Simulation summary

## ZnScAlSe3Te (P1), on the lattice of ZnGaAlSe3Te
LDA results
calculated minimum direct band gap: 1.698 eV